Within r2SCAN+SOC, monoclinic Pb5S3Se2(1 1 0) (C2/m) (8.0 Å film) is found to have an E_vac − E_VBM of 4.8 eV.
Within BEEF-vdW, yttrium orthoaluminate perovskite(0 0 1) (7.7 Å film) is found to have an E_vac − E_VBM of 6.5 eV.
Zn substituting for Cd in a sheet of CdBr2 (1 in 12) was studied in r2SCAN+rVV10, where its E_vac − E_VBM equals 7.6 eV.
monoclinic F3In2(0 1 0) (C2/m) (6.5 Å film) was studied in AM05, where its E_vac − E_VBM equals 5.1 eV.
The (110) surface of AgInHfS3 (Cmcm) (10.5 Å film) was studied in HSE, where its E_vac − E_VBM equals 5.6 eV.
A two-dimensional structure of triclinic Br2Se2Zr (P-1) (1 layer) was studied in HSEsol, where its E_vac − E_VBM equals 6.5 eV.
Within r²SCAN, monoclinic Al2AsInP2(0 1 0) (Cm) (10.0 Å film) is found to have an E_vac − E_VBM of 5.7 eV.
The (001) surface of Ag4TeO5 (I4/m) (3.9 Å film) was studied in r2SCAN+SOC, where its E_vac − E_VBM equals 6.0 eV.
The (010) surface of CsK2Br3 (Immm) (13.7 Å film) was studied in TASK, where its E_vac − E_VBM equals 6.1 eV.
trigonal AsB2InP2(11-20) (P3m1) (7.0 Å film) was studied in SCAN+rVV10, where its E_vac − E_VBM equals 5.2 eV.
A two-dimensional structure of trigonal F2HfO6P2 (P-3m1) (1 layer) was studied in r2SCAN+D3(BJ), where its E_vac − E_VBM equals 8.3 eV.
A two-dimensional structure of In2S2Se was studied in HSE, where its E_vac − E_VBM equals 7.1 eV.